DFT results

CaIn in Pm$\bar{3}$m, cubic by DFT (PBE) → density 4.464 g/cm^3, ⟨d$_{NN}$⟩ 3.345 Å, unit-cell parameter a 3.862 Å, ⟨d⟩ from the Ca site to its 8 NNs 3.345 Å [experiment: a = 3.856 Å (CsCl type)]